First-principles data

- Co3Ga [Pmmn]: DFT (r2SCAN) stiffness matrix element C<sub>11</sub> 335 GPa, stiffness matrix element C<sub>12</sub> 116 GPa, stiffness matrix element C<sub>13</sub> 116 GPa, stiffness matrix element C<sub>22</sub> 335 GPa, stiffness matrix element C<sub>23</sub> 160 GPa, stiffness matrix element C<sub>33</sub> 275 GPa